Calculated properties

gaseous SnHCl3 / PBE0-D3(BJ) / dipole moment μ: 2.01 D / HOMO energy, E_HOMO: -9.43 eV / computed HOMO–LUMO gap: 7.14 eV / zero point energy: 27.5 kJ mol⁻¹ / S°(298 K): 344 J/(mol K) / calculated harmonic wavenumber of the strongest IR absorption band: 391 1/cm
gaseous NbBr4 / PBE0-D3(BJ) / dipole moment μ: 0.00 D / HOMO energy, E_HOMO: -6.22 eV / computed HOMO–LUMO gap: 2.40 eV / zero point energy: 9.0 kJ mol⁻¹ / S°(298 K): 413 J/(mol K) / calculated harmonic wavenumber of the strongest IR absorption band: 330 1/cm